{"formula": "a-In2O3", "case": "O atom (neighbours In at 2.15 Å (which has 5 O), In at 2.16 Å (5 O), In at 2.27 Å (4 O), In at 2.33 Å (6 O); 2.94 Å from the defect) at an O vacancy (charge 0; the missing O was bonded to 3 In; nearest metals In at 1.9 Å, In at 2.0 Å, In at 2.3 Å, In at 2.5 Å and In at 3.4 Å), broadened by 1 eV, energy scale aligned to the experimental peak of ZnO", "xc": "r2SCAN with a full core hole", "remark": "not checked against measurements; a learned potential made the glass; it may ionize in a larger cell; includes a lasting rearrangement of the glass", "σ_peak (O K-edge absorption, 1st of 3 peaks) [Mb]": 1.01, "oxygen K-edge photoabsorption cross section at peak 2 of 3 [Mb]": 0.79, "absolute height of the 3rd of 3 oxygen K-edge absorption peaks [Mb]": 0.79}
{"formula": "NaCl-type SrO with 1 Mg substituted for Sr per 16 formula units", "case": "stress-free R3m reference state, axes a_pc ≤ b_pc ≤ c_pc, monodomain at 0 K, fixed-strain boundary conditions", "xc": "r2SCAN+rVV10 with PBEsol's Born charges and ε∞", "remark": "this method missed its lab check", "min. principal dielectric constant (static)": 16.1, "intermediate principal static dielectric constant": 16.1, "largest principal static dielectric constant": 17.0}
{"formula": "interstitial F in a-InGaZnO4 cooled at a rate of 3 K ps⁻¹", "case": "at a site where it rests at charge -1 as a fluoride ion, with F bonded to Zn at 2.04 Å, In at 2.23 Å, Zn at 2.30 Å, In at 2.43 Å, Fermi level at the conduction band minimum, against ½F2", "xc": "HSE", "remark": "a learned potential made the glass; not checked against measurements; one site in one model; includes a lasting rearrangement of the glass", "energy required to form the defect in charge state -1 [eV]": -3.13}
{"formula": "OH-terminated amorphous Ta2O5 (4.7 OH nm⁻²)", "case": "Cl atom (in CH3AlCl; bonded to Al; accepting an H bond from O) of the adsorbed product of the step O-H* + AlMe2Cl → O-AlMeCl* + CH4, at a coverage of 0.79/nm²", "xc": "HSE06 ΔSCF on r2SCAN+rVV10 geometries", "remark": "its lab check passed, but had no case like this; one small patch, and a learned potential made the glass; the surface is metastable, as it has a lower form; the product may have lower forms", "E_B(Cl 2p3/2) (adsorbate-free surface E_vac = 0, calibrated to one experimental line) [eV]": 203.07}
{"formula": "amorphous 3:1:1 indium-gallium-zinc oxide", "case": "In atom (neighbours O at 2.06, 2.07, 2.29, 2.40 and 2.49 Å; H at 1.83 Å; nearest metal Ga at 2.99 Å; 1.83 Å from the defect) at interstitial H (charge -1; as H on metal; nearest metals In at 1.8 Å, In at 2.3 Å, In at 2.7 Å, In at 3.0 Å and Ga at 3.2 Å)", "xc": "r²SCAN", "remark": "not checked against measurements; a learned potential made the glass; usually not the lowest form at this charge; without the cell's charged background, about 0.2 eV higher per unit of positive charge; with the core hole its sign may differ", "initial-state In 1s core-level binding energy shift relative to the In average in the defect-free film [eV]": -0.04, "initial-state contribution to the In 1s binding energy shift, referenced to the same atom with no defect present [eV]": -0.19}
{"formula": "reaction Rh(CH2CHCHCH2)(Cp)* → Rh(CH2CHCHCH2)* + (Cp)* on Rh(111) precovered with 12.7 H per nm²", "case": "lateral cell area: 1.57 nm²", "xc": "rev-vdW-DF2", "remark": "this method missed its lab check on clean surfaces' barriers; an adsorbate's ring lies on the surface, and has nearly left its metal; an adsorbed state may be short-lived; the top lies below the separated reactants or products", "energy barrier for the surface reaction from the adsorbed initial state [eV]": -0.01}
{"formula": "4H-SiC/SiO2 heterostructure formed on the polar faces", "case": "C atom (bonded to 1 P at 1.82 Å and 3 Si at 1.89 to 1.98 Å; bonded to the added P; 1.3 Å into the 4H-SiC from the interface at the Si face (0001) of 4H-SiC) at a Si dangling bond (backed by three C) with P in place of the Si (charge +1; spin moment 1 μB; 0.9 Å into the 4H-SiC from the interface at the Si face (0001) of 4H-SiC) in a stack", "xc": "HSE06 ΔSCF", "remark": "atoms' shifts narrowly missed their lab check; one small model of the interface; the mean of any spin-split line", "C 1s binding energy minus its average over interior sites of the 4H-SiC without the defect [eV]": 1.56}
{"formula": "(2×2)-O/Ru(0001) (0.25 ML, hcp hollow)", "case": "surface O atom (bonded to Ru, and to C of the adsorbate; 0.8 Å above the adsorbate-free surface's top heavy atom) beside reacted dicobalt hexacarbonyl tert-butylacetylene (split into C12H9Co2O6 (on O and Ru) and H (on Ru)), at a coverage of 0.57/nm²", "xc": "r2SCAN on r2SCAN+rVV10 geometries", "remark": "other products may be lower", "ground-state Bader charge of O [e]": -1.11, "net Bader charge of the core-ionized oxygen atom, core-hole charge included [e]": -0.73}
{"formula": "a 6-atom Au cluster on Si(111), with one CH3 on each top Si atom", "case": "lowest form found, unreacted with the surface", "xc": "GGA-PBEsol", "remark": "the same calculation in r2SCAN+rVV10 missed its lab check; may include a change of the surface itself; an atom lies within the surface; includes the cost of raising sunken adatoms to the surface; the intact adatom is only metastable; rests on an intact structure that is metastable against reacting with the surface", "energy released per atom when isolated adatoms aggregate into the cluster (positive if exothermic) [eV]": 1.08}
{"formula": "zinc oxide", "case": "Li_Zn-V_Zn associate, charge -1, spin 1, about C1 symmetry, nucleus: Zn with 4 O at 1.90 to 2.02 Å, 3.92 Å from the atom with the most spin", "xc": "HSE", "remark": "the isotropic part lacks core polarization", "principal component of A(⁶⁷Zn) with the smallest absolute value [MHz]": -7.42, "intermediate-magnitude principal value of the ⁶⁷Zn hyperfine tensor [MHz]": -7.88, "largest-magnitude principal value of the ⁶⁷Zn hyperfine tensor [MHz]": -10.3}
{"formula": "OH-terminated amorphous SiO2 (4.1 OH nm⁻²)", "case": "reaction O-H* + SiH3(NiPr2) → O-SiH2(NiPr2)* + H2 (first ligand exchange), lateral cell size 1.45 nm²", "xc": "RPBE//r2SCAN+rVV10", "remark": "r2SCAN+rVV10 missed its lab check on barriers; one patch of a glass that a learned potential made", "activation energy E_a measured from the adsorbed state [eV]": 1.42}
{"formula": "aluminum nitride", "case": "Y_Al, charge +1, spin 1/2, about Cs symmetry, nucleus: Al with 4 N at 1.85 to 1.96 Å, 1.96 Å from the atom with the most spin", "xc": "HSE", "aluminum-27 nuclear quadrupole coupling eQV_zz/h [MHz]": 11.5, "electric field gradient asymmetry parameter": 0.41, "Voronoi atomic spin population ρ [electrons]": -0.002, "integrated s spin density inside the atomic PAW sphere [electrons]": -0.002, "net p-electron spin within the atom's projector augmented-wave sphere [electrons]": -0.004, "d-orbital spin population in the atom's PAW sphere [electrons]": 0.003}
{"formula": "gallium arsenide", "case": "B_Ga-V_Ga associate, charge -1, spin 1, about Cs symmetry, nucleus: Ga with 4 As at 2.44 to 2.50 Å, 4.32 Å from the atom with the most spin, mean of 2 alike", "xc": "DD-PBE0 on HSE06 geometries", "Voronoi atomic spin population ρ [electrons]": 0.010}
{"formula": "dititanium nitride", "sg": "No. 136", "case": "Ir_Ti, rich limits from the elemental reference phases or the onset of spontaneous vacancy formation, neglecting secondary compound phases", "xc": "r²SCAN", "remark": "not checked against measurements", "defect formation energy of dissolved Ir, Ti-rich chemical potentials, bulk Ir reference [eV]": 2.34, "defect formation energy of dissolved Ir, N-rich chemical potentials, bulk Ir reference [eV]": 0.14}
{"formula": "α-quartz germanium dioxide", "sg": "No. 152", "case": "F_i", "xc": "r2SCAN with HSE06 band edges", "remark": "a lower state may be missing; the host's gap may be too narrow", "E(0/-) - E_VBM [eV]": 2.25, "E_CBM - E(0/-) [eV]": 3.23}
{"formula": "iridium monosilicide", "sg": "No. 62", "case": "fluorine trapped by the silicon vacancy, F adjacent to 4 Ir", "xc": "r²SCAN", "remark": "not checked against measurements", "binding energy E_b between the vacancy and the F interstitial (zero-point vibrations omitted, positive if binding is favourable) [eV]": 2.20, "E_bind(F_i–vacancy) incl. ZPE (attraction positive) [eV]": 2.23}
{"formula": "MgO", "sg": "Fm-3m", "case": "N on O's site next to Na on Mg's site, charge +3, spin 1/2, about C1 symmetry, nucleus: Na with 5 O at 2.13 to 2.27 Å and 1 N at 2.31 Å, part of the defect, 2.31 Å from the atom with the most spin", "xc": "r2SCAN on HSE06 geometries", "C_Q(²³Na) [MHz]": 3.58, "Voronoi atomic spin population ρ [electrons]": 0.000}
{"formula": "a-Si:H with C_H = 10 at.% (simulation cell: H12Si108)", "case": "reaction Si-Si + H2S → Si-SH + H-Si of one molecule with one Si-Si bond, at one reaction site screened for a low transition-state energy, with a 2.35 Å bond, first shell of attacked Si: 4 Si, of leaving Si: 4 Si at 99°, 104° and 119° from that bond", "xc": "r2SCAN+rVV10", "remark": "a learned potential made the glass; some cells of the glass have a lower form", "zero-point vibrational energy correction for the pre-reactive complex with respect to the separated molecule and glass [eV]": 0.07}
{"formula": "α-Al2O3(0001) (hydroxylated, bridging OH: 15.3 nm⁻²)", "case": "band of the O-H stretch of OH bonded to two Al (the lower in wavenumber of 2 such; 2 modes per cell) at the reacting site before the step O-H* + HfBr4 → O-HfBr3* + HBr, A_cell = 1.4 nm²", "xc": "GGA-PBEsol", "d_avg of the bonds involved in the stretching mode [Å]": 0.973}
{"formula": "wurtzite beryllium oxide", "sg": "No. 186", "case": "B_Be-F_O associate, minimum-energy configuration at every charge state", "xc": "r²SCAN", "remark": "not checked against measurements", "relaxation volume (charge state +1, electron reservoir at the VBM) [Å3]": 3.0, "relaxation volume at charge +1, Fermi level at the bottom of the conduction band [Å3]": 10.9, "dE_f/dε_∥ ((001) biaxial strain, tension positive, charge state +1, E_F = E_VBM) [meV/%]": -49, "strain derivative of the defect formation energy for uniaxial stress along [100] (tensile strain positive), charge state +1, E_F at the VBM, minimum over defect orientations [meV/%]": -51, "upper limit over orientations of the formation energy vs. tensile strain slope, uniaxial stress along [100], charge +1, Fermi energy at the valence band edge [meV/%]": 46}
{"formula": "amorphous oxide of Ga and Zn in the atomic ratio 1:1", "case": "Ga atom (bonded to 4 O; 3.66 Å from the defect) at an O vacancy (charge +2; the missing O was bonded to 2 Ga and 1 Zn; nearest metals Ga at 2.0 Å, Ga at 2.4 Å, Zn at 2.7 Å, Ga at 3.5 Å and Ga at 3.7 Å)", "xc": "r²SCAN", "remark": "such values missed their lab check; a learned potential made the glass", "⁷¹Ga QCC (C_Q) [MHz]": -20.3, "quadrupolar asymmetry parameter η_Q": 0.86}
{"formula": "C-doped GaAlAs2 (P-4m2, 6.25% of Ga sites substituted, 6.8×10²⁰ cm⁻³)", "case": "ordered alloy, periodically repeated neutral dopants, lattice constants fixed at the undoped r2SCAN values, no SOC", "xc": "r²SCAN", "remark": "not checked against measurements", "height of the zone-center valley above the bottom of the conduction band in the pure host [eV]": 0.074, "energy of the conduction valley at 0.94 of the way from Γ to M relative to the band edge in the undoped host [eV]": 0.304}
{"formula": "cobalt monosilicide", "sg": "No. 198", "case": "unsupported 0.62-nm-thick nanosheet with (110) faces, made, 12 atomic planes, Si termination top and bottom (cut 0.58 Å above the next Co/Si plane), top face with an ordered H layer of 3.7 nm⁻², 300 K, I ∥ [001]", "xc": "RPBE on rescaled r2SCAN geometries", "remark": "not checked against measurements; functionals differ widely on its moments", "G_ball/W (ΔE_F = -0.2 eV) [G₀/nm]": 2.82, "G_ball/W (ΔE_F = -0.1 eV) [G₀/nm]": 2.08, "G_ball/W (ΔE_F = +0.1 eV) [G₀/nm]": 2.90, "G_ball/W (ΔE_F = +0.2 eV) [G₀/nm]": 2.83}
{"formula": "(110) surface of molybdenum, initially bare, with 3.6 nitrogen atoms added per square nanometer", "case": "recoil ejection of Mo from the surface, outward normal recoil of Mo (10 Mo-Mo, 1 Mo-N surface bonds, depth 1.08 Å below the top atom), cell area 0.84 nm², 0 K", "xc": "r2SCAN molecular dynamics", "remark": "this method missed its lab check on differences between elements' cohesive energies; it probably has to squeeze past another atom; from the kinematics of one elastic head-on hit from behind, so not a sputtering threshold", "E_min for He ions to deliver the threshold recoil [eV]": 72.8, "E_min for Ne ions to deliver the threshold recoil [eV]": 19.5, "E_min for Ar ions to deliver the threshold recoil [eV]": 13.5, "E_min for Kr ions to deliver the threshold recoil [eV]": 11.2, "E_min for Xe ions to deliver the threshold recoil [eV]": 11.5, "threshold electron energy for knock-on ejection [keV]": 361}